Simulation summary

[PET-OMAD-S (machine-learned potential)] Hf2WMo3N6 (P3m1, No. 156), (0001) biaxial strain, ε = -2.25%: energy relative to the unstrained cell = 17.78 meV/atom, mean in-plane stress, positive in tension = -13.10 GPa
[DFT-PBEsol] copper(I) tetrathiophosphate (Pmn21, No. 31), +4.5% shear, axes [100] and [001]: energy relative to the unstrained cell = 3.692 meV/atom, shear stress = 1.562 GPa
[PBE+D3(BJ)] WMoS2Se2 (Pm), +1.5% uniaxial strain along [100]: energy relative to the unstrained cell = 2.543 meV/atom, uniaxial stress, positive in tension = 2.908 GPa
[DFT-PBE] HgZn3Se2Te2 (P3m1, No. 156), (0001) biaxial strain, ε = -3%: energy relative to the unstrained cell = 15.27 meV/atom, mean in-plane stress, positive in tension = -2.783 GPa
[MEAM (force field)] FeCoNi (P3m1, No. 156), +1.5% [0001] uniaxial strain: energy relative to the unstrained cell = 1.969 meV/atom, uniaxial stress, positive in tension = 3.752 GPa
[DFT-PBE] Ga3Al2As3Sb2 (I-4m2), +1.5% uniaxial strain along [110]: energy relative to the unstrained cell = 1.162 meV/atom, uniaxial stress, positive in tension = 0.994 GPa
[PET-MAD-S 1.6 (machine-learned potential)] Ni2CuSn (Fm-3m), +2.4% uniaxial strain along [111], other dimensions held: energy relative to the unstrained cell = 5.650 meV/atom, uniaxial stress, positive in tension = 5.522 GPa
[PET-MAD-S 1.6+D3(BJ) (machine-learned potential)] Cu2ZnSnS4 (I-4), +1.5% shear strain between [001] and [110]: energy relative to the unstrained cell = 0.484 meV/atom, shear stress = 0.587 GPa
[DFT (r2SCAN)] SnPbGe2 (P-4m2), -1.5% biaxial strain in the (110) plane: energy relative to the unstrained cell = 3.489 meV/atom, mean in-plane stress, positive in tension = -1.238 GPa
[PET-OMAD-S (machine-learned potential)] Hf2RuNi (P4/mmm, No. 123), (001) plane strained biaxially by +2%, remaining dimensions unchanged: energy relative to the unstrained cell = 14.81 meV/atom, mean in-plane stress, positive in tension = 7.059 GPa
[DFT-PBE] InAlO3 (Imma, No. 74), (010) biaxial strain, ε = -1%: energy relative to the unstrained cell = 2.835 meV/atom, mean in-plane stress, positive in tension = -4.160 GPa
[DFT-PBEsol] BaPbTi2O6 (Amm2, No. 38), (001) biaxial strain, ε = +0.75%: energy relative to the unstrained cell = 1.316 meV/atom, mean in-plane stress, positive in tension = 2.478 GPa